Calculated properties

When the aqueous equilibrium [CeCl2(H2O)7]⁺ ⇌ [CeCl2(OH)(H2O)5] + H2O + H⁺ is calculated with r²SCAN-D4/SMD//B3LYP-D4 with no outer waters and a literature proton hydration energy (remark: the same calculation in ωB97M-V/SMD missed its lab check; the method's mean absolute error on like measurements is 4.0 log units; Ce's f orbital was held fixed, which can move it by several kJ/mol), the negative base-10 logarithm of the acid dissociation constant at 25 °C is 8.6.